DFT results

Calculations on SnP$_4$F$_2$ in Pm, monoclinic with DFT-r2SCAN yield a formation energy per atom of -0.96 eV per atom. With DFT-r2SCAN, we obtain for Cs$_6$HgBiF$_2$ in Fm-3m, cubic a net spin moment of 0.10 μB/atom.